Calculations on LaPt$_{2}$Si$_{2}$ in I4/mmm, #139 (keeping the LuPt$_{2}$Si$_{2}$ lattice) with PBEsol yield a mean distance to the nearest neighbour of 2.516 Å and a mean distance from the La site to its 16 nearest neighbours of 3.157 Å.
With r2SCAN, we obtain for GeO$_{2}$ in P6$_{2}$22, #180 (keeping the TiO$_{2}$ lattice) a mean distance to the nearest neighbour of 1.802 Å and a mean distance from the Ge site to its 4 nearest neighbours of 1.802 Å.
Calculations on 2H-SiC in P6$_{3}$mc, #186 (+1.5% biaxial strain in (0001), no Poisson relaxation) with PBEsol yield a mean distance to the nearest neighbour of 1.905 Å, a shortest distance from C to its first shell of neighbours of 1.905 Å and a longest distance from C to its first shell of neighbours of 1.906 Å.
With PBE, we obtain for B1 ZnO (+4.5% biaxial strain in (001), no Poisson relaxation) a mean distance to the nearest neighbour of 2.169 Å, a shortest distance from O to its first shell of neighbours of 2.169 Å and a longest distance from O to its first shell of neighbours of 2.267 Å.
Calculations on wurtzite HgS with r2SCAN (remark: doubtful) yield a mean distance to the nearest neighbour of 2.569 Å.
Calculations on α-AlF$_{3}$ in R$\bar{3}$c, #167 (keeping the GaF$_{3}$ lattice) with r2SCAN yield a mean distance to the nearest neighbour of 1.821 Å and a mean distance from the Al site to its 6 nearest neighbours of 1.821 Å.
With PBE, we obtain for Pt$_{2}$NCl in P4$_{2}$, #77 (+1.5% (001) biaxial strain) a mean distance to the nearest neighbour of 2.016 Å, a shortest distance from Cl to its first shell of neighbours of 2.329 Å and a longest distance from Cl to its first shell of neighbours of 2.485 Å.
Calculations on Zr$_{3}$Si$_{3}$N$_{8}$ in P$\bar{6}$, #174 with PBEsol yield a mean distance to the nearest neighbour of 1.834 Å, a lattice constant a of 8.323 Å, a lattice constant c of 3.148 Å and a mean distance from the Zr site to its 4 nearest neighbours of 2.030 Å.
Calculations on ZnFeSe$_{2}$ in P$\bar{4}$m2, #115 (under uniaxial strain of +2% in the [001] direction, other dimensions fixed) with rev-vdW-DF2 yield a mean distance to the nearest neighbour of 2.484 Å, a shortest distance from Se to its first shell of neighbours of 2.484 Å and a longest distance from Se to its first shell of neighbours of 2.484 Å.
With PBEsol, we obtain for an isolated sheet of ordered MoS$_{1.5}$Se$_{0.5}$ a mean distance to the nearest neighbour of 2.409 Å, a height between the outermost atoms of 3.272 Å, a lattice constant a of 3.171 Å, a lattice constant b of 5.488 Å and a mean distance from the Mo site to its 6 nearest neighbours of 2.422 Å.
Calculations on In2Ga4PAs5 in Pm (+2.4% biaxial strain in the (001) plane, other dimensions held) with PBE yield a mean distance to the nearest neighbour of 2.514 Å, a shortest distance from As to its first shell of neighbours of 2.494 Å and a longest distance from As to its first shell of neighbours of 2.720 Å.
With PBEsol, we obtain for perovskite KMgF$_{3}$ (under uniaxial strain of +3% in the [110] direction, other dimensions fixed) a mean distance to the nearest neighbour of 2.169 Å, a shortest distance from K to its first shell of neighbours of 2.818 Å and a longest distance from K to its first shell of neighbours of 2.902 Å.